Calculated properties

We ran DD-PBE0 on r2SCAN geometries on an extra Be atom in porous organosilicate glass (SiCOH) with two methyl groups to three Si (Fermi level at mid-gap) (remark: not checked against measurements; the glass is a bond-switching model; no lower charge was tried) and found that its charge state with the lowest formation energy is 2 e.

We ran HSE06 on r2SCAN geometries on an extra In atom in amorphous In2O3 (Fermi level at mid-gap) (remark: not checked against measurements; a learned potential made the glass) and found that its charge state with the lowest formation energy is 3 e.

When an excess Sb atom in a SiC:H dielectric with 42% H (Fermi level at mid-gap) is calculated with r2SCAN+rVV10 on r2SCAN geometries (remark: not checked against measurements; the glass is a bond-switching model), the charge state with the lowest formation energy is 0.00 e.

When an Ir atom dissolved interstitially in amorphous TiSi2O6 (Fermi level at mid-gap) is calculated with r²SCAN (remark: not checked against measurements; a learned potential made the glass), the charge state with the lowest formation energy is 1 e.

When Fe_Si at a 60-degree perfect dislocation in Si (space group Fd-3m) (Burgers vector 1/2⟨110⟩, line along ⟨110⟩, glide plane (111), core structure: glide set, with a 5/7 ring and its core atoms paired along the line, one defect per 15.4 Å of line) is calculated with HSE06 on r2SCAN geometries (remark: not checked against measurements), the thermodynamically stable defect charge state at the core, midgap Fermi level is 0.00 e, the ground-state charge of the defect in bulk material away from the dislocation, E_F at the middle of the band gap is -1 e, the charge transition level ε(+1/0) in the bulk, relative to the VBM is 0.11 eV and the charge transition level ε(0/-1) in the bulk, relative to the VBM is 0.40 eV.

We ran HSE06 on r2SCAN geometries on C-site P in the core of the 90° C-core Shockley partial in SiC (space group F-43m) (Burgers vector 1/6⟨112⟩, line along ⟨110⟩, glide plane (111), core structure: glide set, with the double-period reconstruction, one defect per 12.3 Å of line) (remark: not checked against measurements) and found that its thermodynamically stable defect charge state at the core, midgap Fermi level is 1 e and its ground-state charge of the defect in bulk material away from the dislocation, E_F at the middle of the band gap is 1 e.

We ran HSE06 on r2SCAN geometries on an Mn atom dissolved interstitially in amorphous Si2N2O (Fermi level at mid-gap) (remark: not checked against measurements; a learned potential made the glass; no lower charge was tried; the guest binds to a flaw of the glass in some cells) and found that its charge state with the lowest formation energy is 0.00 e.

We ran HSE06 on r2SCAN geometries on Ge_Al at the perfect basal screw dislocation in AlN (aluminum nitride) (space group P63mc) (Burgers vector 1/3⟨11-20⟩, line along ⟨11-20⟩, core structure: shuffle set, in the middle of a six-membered ring, one defect per 12.4 Å of line) (remark: not checked against measurements) and found that its thermodynamically stable defect charge state at the core, midgap Fermi level is 1 e, its ground-state charge of the defect in bulk material away from the dislocation, E_F at the middle of the band gap is 1 e, its core-site defect level (+1/-1) above bulk E_v is 3.76 eV and its charge transition level ε(+1/-1) in the bulk, relative to the VBM is 4.76 eV.

We ran DD-PBE0 on r2SCAN geometries on an Ti atom dissolved interstitially in amorphous AlN (Fermi level at mid-gap) (remark: not checked against measurements; a learned potential made the glass; an electronic state is unsure) and found that its charge state with the lowest formation energy is 1 e.

We ran PBEsol on r2SCAN geometries on an interstitial Sr in porous organosilicate glass (SiCOH) (methyl:Si ratio 2:3) (Fermi level at mid-gap) (remark: not checked against measurements; the glass is a bond-switching model) and found that its charge state with the lowest formation energy is 2 e.

When an interstitial Ti in porous organosilicate glass (SiCOH) (methyl:Si ratio 2:3) (Fermi level at mid-gap) is calculated with r²SCAN (remark: not checked against measurements; the glass is a bond-switching model; a higher charge may be more stable), the charge state with the lowest formation energy is 1 e.

We ran r2SCAN+rVV10 on r2SCAN geometries on an Ru atom dissolved interstitially in amorphous SnO2 (Fermi level at mid-gap) (remark: not checked against measurements; a learned potential made the glass; the cell was lower at charge +1, +2, +3 and +4, which isn't counted; charge or spin leaves the guest in some cells) and found that its charge state with the lowest formation energy is 0.00 e.